Computed values

Formula & Case & Theory & Remark & Result \\
\hline
Ge (Fd-3m) with B on 1.56% of the Ge sites (6.8×10²⁰ cm⁻³) & periodic array of neutral dopants, at the undoped r2SCAN lattice, no spin-orbit coupling, conduction band edge taken at L & HSE06 on r²SCAN geometries & not checked against measurements & energy of the conduction valley at Γ relative to the band edge (undoped host) -0.042 eV; change on doping in the energy of the conduction valley at Γ relative to the band edge -0.005 eV; energy of the conduction valley at 0.81 of the way from Γ to X relative to the band edge (undoped host) 0.322 eV; change on doping in the energy of the conduction valley at 0.81 of the way from Γ to X relative to the band edge 0.013 eV \\
1.85 at.% N-substituted Ge (Fd-3m, impurity density 8.1×10²⁰ cm⁻³) & neutral dopants in a periodic supercell, undoped r2SCAN lattice parameters, without SOC, CBM taken at L & HSE06 on r²SCAN geometries & not checked against measurements; its carriers are neither clearly free nor bound & energy of the conduction valley at Γ relative to the band edge (undoped host) -0.035 eV; energy of the conduction valley at 0.81 of the way from Γ to X relative to the band edge (undoped host) 0.318 eV \\
Ge (Fd-3m) with Sn on 0.781% of the Ge sites (3.4×10²⁰ cm⁻³) & periodic array of neutral dopants, at the undoped r2SCAN lattice, no spin-orbit coupling, conduction band edge taken at L & LAK on r²SCAN geometries & not checked against measurements & energy of the conduction valley at Γ relative to the band edge (undoped host) 0.032 eV; change on doping in the energy of the conduction valley at Γ relative to the band edge 0.005 eV; energy of the conduction valley at 0.81 of the way from Γ to X relative to the band edge (undoped host) 0.300 eV; change on doping in the energy of the conduction valley at 0.81 of the way from Γ to X relative to the band edge -0.007 eV \\
1.85 at.% As-substituted Ge (Fd-3m, impurity density 8.1×10²⁰ cm⁻³) & neutral dopants in a periodic supercell, undoped r2SCAN lattice parameters, without SOC, CBM taken at L & r2SCAN meta-GGA & not checked against measurements & energy of the conduction valley at Γ relative to the band edge (undoped host) -0.062 eV; energy of the conduction valley at 0.81 of the way from Γ to X relative to the band edge (undoped host) 0.346 eV; change on doping in the energy of the conduction valley at 0.81 of the way from Γ to X relative to the band edge 0.074 eV \\
0.781 at.% Si-substituted Ge (Fd-3m, impurity density 3.4×10²⁰ cm⁻³) & neutral dopants in a periodic supercell, undoped r2SCAN lattice parameters, without SOC, CBM taken at L & TASK on r²SCAN geometries & not checked against measurements & energy of the conduction valley at Γ relative to the band edge (undoped host) -0.077 eV; change on doping in the energy of the conduction valley at Γ relative to the band edge 0.013 eV; energy of the conduction valley at 0.81 of the way from Γ to X relative to the band edge (undoped host) 0.439 eV; change on doping in the energy of the conduction valley at 0.81 of the way from Γ to X relative to the band edge -0.008 eV \\
0.463 at.% Sn-substituted Ge (Fd-3m, impurity density 2.0×10²⁰ cm⁻³) & neutral dopants in a periodic supercell, undoped r2SCAN lattice parameters, without SOC, CBM taken at L & r2SCAN meta-GGA & not checked against measurements & energy of the conduction valley at Γ relative to the band edge (undoped host) -0.062 eV; change on doping in the energy of the conduction valley at Γ relative to the band edge 0.002 eV; energy of the conduction valley at 0.81 of the way from Γ to X relative to the band edge (undoped host) 0.346 eV; change on doping in the energy of the conduction valley at 0.81 of the way from Γ to X relative to the band edge -0.006 eV \\
Ge (Fd-3m) with C on 1.56% of the Ge sites (6.8×10²⁰ cm⁻³) & periodic array of neutral dopants, at the undoped r2SCAN lattice, no spin-orbit coupling, conduction band edge taken at L & TASK on r²SCAN geometries & not checked against measurements & energy of the conduction valley at Γ relative to the band edge (undoped host) -0.077 eV; energy of the conduction valley at 0.81 of the way from Γ to X relative to the band edge (undoped host) 0.439 eV; change on doping in the energy of the conduction valley at 0.81 of the way from Γ to X relative to the band edge -0.007 eV \\
1.56 at.% Sb-substituted Ge (Fd-3m, impurity density 6.8×10²⁰ cm⁻³) & neutral dopants in a periodic supercell, undoped r2SCAN lattice parameters, without SOC, CBM taken at L & r2SCAN meta-GGA & not checked against measurements & energy of the conduction valley at Γ relative to the band edge (undoped host) -0.062 eV; change on doping in the energy of the conduction valley at Γ relative to the band edge 0.020 eV; energy of the conduction valley at 0.81 of the way from Γ to X relative to the band edge (undoped host) 0.346 eV; change on doping in the energy of the conduction valley at 0.81 of the way from Γ to X relative to the band edge -0.017 eV \\